- MoN (Pm-3m, No. 221): G0W0 from r2SCAN hot-electron lifetime at 2 eV (G0W0) 7.8 fs, inelastic mean free path of electrons at 2 eV from one-shot GW 3.2 nm, inelastic mean free path of electrons at 5 eV from one-shot GW 1.2 nm, τ<sub>h</sub> at 2 eV (G₀W₀) 11.0 fs, hot-hole inelastic mean free path λ<sub>h</sub> at 2 eV from one-shot GW 4.1 nm
- (11-20)-oriented AlBe<sub>3</sub>PSe<sub>3</sub> surface (R3m, No. 160): r2SCAN meta-GGA E<sub>vac</sub> − E<sub>VBM</sub> 5.96 eV